DFT results

At the GGA-PBEsol level, SnGa2Au2Sr (space group P-3m1) shows an electronic density of states near the Fermi level (within about 0.2 eV) of 0.365 states/eV per atom. According to PBEsol+DMFT, the (110) facet of Co2CrGe (space group Fm-3m) (6.0 Å thin film) has a theoretical VBM–CBM gap of 0.00 eV. According to mBEEF, Sn4NiPd (space group P4/mmm) has an electronic density of states near the Fermi level (within about 0.4 eV) of 0.404 states/eV per atom. At the HISS level, the (100) facet of La2SrS2F4 (space group I4/mmm) (4.0 Å thin film) shows an ionization energy of 6.55 eV. At the r2SCAN+rVV10 level, Co2ScLaGeSi (space group Imm2) shows a mean atomic volume of 18.1 Å3/atom. According to HSE, the (110) facet of Heusler InCu2Zr (6.7 Å thin film) (remark: doubtful: it includes the strain energy of another functional's geometry) has a surface energy of 1.60 J/m². According to MS2, HfTe2 (space group R-3m) has an electronic density of states near the Fermi level (within about 0.2 eV) of 0.238 states/eV per atom and a mean carrier speed at the Fermi energy of 4.519 10⁵ m/s. At the vdW-DF3-opt1 level, D022 Al3Nb (space group I4/mmm) shows an electronic density of states near the Fermi level (within about 0.4 eV) of 0.175 states/eV per atom. According to r²SCAN, vanadium on the Cu site in chalcopyrite-type CuPN2 (1 in every 8 substituted) has an a of 4.494 Å, a lattice parameter c of 7.667 Å, an average bond length at the dopant site (4 nearest neighbors) of 2.131 Å and a change in average atomic volume of 1.152 %. At the GGA-PBEsol level, the (110) facet of WTiB2 (space group Amm2) (5.5 Å thin film) shows an electronic density of states near the Fermi level (within about 0.2 eV) of 0.546 states/eV per atom. According to r²SCAN, a neutral missing Ni atom (site 1 of 3) in Ni5Ba6O15 (space group R32) (26-atom host supercell) has a theoretical largest E_g near the Fermi energy of 1.126 eV and a theoretical occupied-unoccupied gap of 0.000 eV. At the PBEsol+DMFT level, a neutral missing F atom (site 6 of 6) in SnVBaF6 (space group P1) (27-atom host supercell) shows a long-time d-shell moment in the paramagnet (maximum over sites) of 3.119 μ_B and a maximum instantaneous local moment of a d shell of 3.192 μ_B.